{"formula": "Ca3Cu2Zn2P4", "sg": "P-3m1", "case": "Si substitutional on P (Si(P)) (3-fold site), 1 out of 12", "xc": "DFT (r2SCAN)", "substitution energy [eV]": 1.66}
{"formula": "TiW3", "sg": "R-3m", "case": "Re substitutional on W (Re(W)), 1 out of 24", "xc": "DFT (PBEsol)", "substitution energy [eV]": -0.49}
{"formula": "L12 Pd3Sn", "sg": "Pm-3m", "case": "Ga substituting for Sn, 1 in 8", "xc": "DFT (PBEsol)", "substitution energy [eV]": 0.30}
{"formula": "Mg3Gd", "sg": "Fm-3m", "case": "Y substitutional on Gd (Y(Gd)), 1 out of 8", "xc": "DFT (PBEsol)", "remark": "not the ground state", "substitution energy [eV]": -0.03}
{"formula": "ordered Mg0.75Hg0.25S", "sg": "Cmmm", "case": "N substitutional on S (N(S)) (next to 2 Hg and 4 Mg), 1 out of 16", "xc": "SevenNet-0+D3(BJ) (machine-learned potential)", "substitution energy [eV]": 2.60}
{"formula": "beta-MoGe2", "sg": "I4/mmm", "case": "Pt substituting for Ge, 1 in 18", "xc": "rVV10", "remark": "doubtful: it includes the strain energy of another functional's geometry", "substitution energy [eV]": 0.80}
{"formula": "CuBC4N4 (copper(I) tetracyanoborate)", "sg": "P-43m", "case": "Ir substitutional on Cu (Ir(Cu)), 1 out of 4", "xc": "DFT (PBEsol)", "substitution energy [eV]": 1.74}
{"formula": "Ru6CoAg", "sg": "P4/mmm", "case": "Ni substitutional on Co (Ni(Co)), 1 out of 4", "xc": "PET-OMat-S (machine-learned potential)", "substitution energy [eV]": 0.15}
{"formula": "Cs2SrCdAs2", "sg": "P-4m2", "case": "Rb substitutional on Cs (Rb(Cs)), 1 out of 8", "xc": "DFT (r2SCAN)", "substitution energy [eV]": 0.09}
{"formula": "Ti2Rh4Ni2B", "sg": "I4/mmm", "case": "vanadium substitutional on Ti, 1 out of 8", "xc": "rev-vdW-DF2", "remark": "doubtful: it includes the strain energy of another functional's geometry", "substitution energy [eV]": 1.52}
{"formula": "Ta3AlC2", "sg": "P63/mmc", "case": "Zr substitutional on Ta (Zr(Ta)) (3-fold site), 1 out of 24", "xc": "PET-OMAD-S (machine-learned potential)", "substitution energy [eV]": -0.39}
{"formula": "CaNi4Si6", "sg": "I-42m", "case": "Zn substitutional on Si (Zn(Si)) (8-fold site), 1 out of 18", "xc": "r2SCAN+SOC", "remark": "doubtful: it includes the strain energy of another functional's geometry", "substitution energy [eV]": -0.37}